{"compound": "an SnS-type monolayer of GeS", "system": "at +1% biaxial strain, relaxed from a polar start", "method": "PBEsol with spin-orbit coupling", "remark": "not checked against measurements", "valence band maximum relative to the vacuum above (at 0.75 of the way from Γ to X) [eV]": -4.759, "conduction band minimum at 0.80 of the way along Γ–Y relative to the top vacuum level [eV]": -3.382}
{"compound": "a 4-layer stack of WSe2 in AbA CaC BcB CbC stacking", "system": "sites lettered from the bottom, anions in capitals", "method": "rev-vdW-DF2", "remark": "not checked against measurements", "VB edge position relative to E_vac on the upper side [eV]": -5.063, "CBM vs. vacuum (top surface) [eV]": -3.992}
{"compound": "MoS2 monolayer on a polar single-layer CuInP2S6 substrate", "system": "2×2-on-1×1 interface, polar layer strained to the common lattice, with both its dipole and its Cu side facing away from MoS2", "method": "optB86b-vdW", "remark": "not checked against measurements", "VB edge position relative to E_vac on the upper side [eV]": -6.119, "CBM vs. vacuum (top surface) [eV]": -5.243}
{"compound": "a parallel bilayer of WS2 on MoS2 in AbA BcB stacking", "system": "sites lettered from the bottom, anions in capitals, strained to a common lattice", "method": "r2SCAN+rVV10", "remark": "not checked against measurements", "VB edge position at Γ relative to E_vac on the upper side [eV]": -5.613, "wavefunction weight on layer 1 from the bottom at the valence band edge Ev [%]": 37, "wavefunction weight on layer 2 from the bottom at the valence band edge Ev [%]": 63, "K-valley conduction band edge Ec relative to the vacuum level on the upper side [eV]": -4.410, "contribution of layer 1 from the bottom to the conduction band minimum [%]": 100, "contribution of layer 2 from the bottom to the conduction band minimum [%]": 0.00}
{"compound": "SnS-type monolayer SnS", "system": "armchair lattice constant changed by +4%, zigzag unchanged, internal coordinates relaxed from a polar input structure", "method": "HSE06 on r2SCAN+rVV10 geometries", "remark": "not checked against measurements", "VB edge position at Γ relative to E_vac on the upper side [eV]": -5.255, "conduction band minimum at 0.80 of the way along Γ–Y relative to the top vacuum level [eV]": -2.980}
{"compound": "a 7-layer stack of H-MoTe2 in AbA BcB CaC AbA BcB CaC AbA stacking", "system": "sites lettered from the bottom, anions in capitals", "method": "LDA", "remark": "not checked against measurements", "VB edge position relative to E_vac on the upper side [eV]": -5.076, "CBM vs. vacuum (top surface) [eV]": -4.533}
{"compound": "a bilayer of WSSe (Se-W-S from the bottom) on MoSSe (Se-Mo-S from the bottom) in AbA BcB stacking", "system": "sites lettered from the bottom, anions in capitals, strained to a common lattice", "method": "LDA", "remark": "not checked against measurements", "VB edge position relative to E_vac on the upper side [eV]": -5.957, "CBM vs. vacuum (top surface) [eV]": -5.161}
{"compound": "bilayer of WSSe (S-W-Se from the bottom) on WSSe (Se-W-S from the bottom) in AbA CbC stacking", "system": "sites labeled bottom to top, uppercase for anions and lowercase for cations", "method": "r2SCAN+rVV10", "remark": "not checked against measurements", "VB edge position at Γ relative to E_vac on the upper side [eV]": -4.769, "wavefunction weight on layer 1 from the bottom at the valence band edge Ev [%]": 50, "wavefunction weight on layer 2 from the bottom at the valence band edge Ev [%]": 50, "K-valley conduction band edge Ec relative to the vacuum level on the upper side [eV]": -3.472, "contribution of layer 1 from the bottom to the conduction band minimum [%]": 50, "contribution of layer 2 from the bottom to the conduction band minimum [%]": 50}